Computed values

crystal	symmetry	system	method	remark	result
tetragonal ordered Ba₂.₅Sr₀.₅Mg₂	P4/mmm, tetragonal	point defect Sn_{Mg} (site 1 of 2), 1/16 substitution	r²SCAN+SOC	-	density of states within about 0.4 eV of the Fermi energy 0.990 states/eV per atom
tetragonal NiAg₂Zn₅	I4/mmm, tetragonal	neutral point defect V_{Ni}, supercell size: 32 atoms	r²SCAN+rVV10	-	density of states within about 0.4 eV of the Fermi energy 0.255 states/eV per atom
tetragonal ZrMnGe₂	P4/nmm, tetragonal	point defect Mo_{Mn}, 1/8 substitution	PBEsol	-	density of states within about 0.4 eV of the Fermi energy 0.486 states/eV per atom; spin polarisation in the vicinity of the Fermi level 16.18 %; largest atomic spin magnetic moment 2.244 μ_B
tetragonal Nb₂Pd₉Bi	P4/mmm, tetragonal	-	HSE06	-	density of states within about 0.4 eV of the Fermi energy 0.464 states/eV per atom
tetragonal Pd₅CuAs	P4/mmm, tetragonal	neutral point defect V_{Pd} (11-fold site), supercell size: 28 atoms	r²SCAN-L	-	density of states within about 0.4 eV of the Fermi energy 0.581 states/eV per atom
monoclinic BaIrO₃	C2/c, monoclinic	-	r2SCAN	-	density of states within about 0.4 eV of the Fermi energy 0.587 states/eV per atom
orthorhombic Hf₂Ta₂C₃N	Pmmm, orthorhombic	neutral point defect V_{Hf} (next to 4 C and 2 N), supercell size: 32 atoms	PBEsol	-	density of states within about 0.4 eV of the Fermi energy 0.210 states/eV per atom
tetragonal ZrNi₂Si₂	I4/mmm, tetragonal	point defect Mo_{Zr}, 1/5 substitution	MS-PBEl	-	density of states within about 0.4 eV of the Fermi energy 0.565 states/eV per atom
rhombohedral ordered InTe₀.₅Se₀.₅	R-3m, rhombohedral	point defect P_{Se}, dopant: P, 25%	PBEsol	doubtful: the k-mesh, or the interpolation on it, may be too coarse	density of states within about 0.4 eV of the Fermi energy 0.349 states/eV per atom
hexagonal CaRh₆Ge₃Sb	P-6m2, hexagonal	neutral point defect Bᵢ, supercell size: 33 atoms	PBEsol	-	density of states within about 0.4 eV of the Fermi energy 0.393 states/eV per atom
rhombohedral HfTi₄C₂N₃	R3m, rhombohedral	-	HSEsol	-	density of states within about 0.4 eV of the Fermi energy 0.267 states/eV per atom
tetragonal LaCu₂GeSi	I4mm, tetragonal	-	r2SCAN	-	density of states within about 0.4 eV of the Fermi energy 0.271 states/eV per atom